| Formula | Symmetry | System | Functional | Remark | Result |
|---|---|---|---|---|---|
| clean C54-TiSi2(001) | - | C atom (bonded to H, 2 C and Ru, and to Ti of the surface) of intact adsorbed RuCp2, adsorbed at an areal density of 0.64/nm² | RPBE ΔSCF on r²SCAN+rVV10 geometries | not checked against measurements; the thin slab distorts; the surface is metastable, as it has a lower form; partly dissociated, with a bond stretched by over 18%; a bond of the surface opens | work-function-corrected C 1s BE shift (adsorbate-free surface Φ added) relative to C bonded to H, 2 C and Ru in gas-phase Ru(C5H5)2 -1.95 eV |
| alpha-aluminum(III) oxide | R-3c, #167 | C_Al-Ga_Al pair, charge +3, spin 1, about C1 symmetry, nucleus: O with 4 Al at 1.89 to 2.05 Å, 4.49 Å from the atom with the most spin | r²SCAN on HSE06 geometries | in a test radical the isotropic part was over 25% off the all-electron value | ¹⁷O A_iso -21.6 MHz; A_dip(¹⁷O) (A∥ = A_iso + 2A_dip) -20.2 MHz |
| Ga2O3 in the amorphous state | - | Ga atom (bonded to 4 O at 1.81 to 1.90 Å), quenched, defect-free, sample ID 6 | LAK on r²SCAN geometries | such values missed their lab check; a learned potential made the glass | C_Q (e²qQ/h) of ⁷¹Ga -22.0 MHz |
| gas-phase ligand exchange Ti(N(CH3)2)3Cp + Si2H6 → TiH(N(CH3)2)2Cp + CH3N(CH3)SiH2SiH3 | - | - | ωB97X-D3(BJ) | - | entropy change from separated reactants to the transition state on the singlet potential energy surface at 298 K and 1 bar -206.0 J/(mol K); change in zero-point energy on going from the free reactants to the singlet transition state 12.5 kJ mol⁻¹ |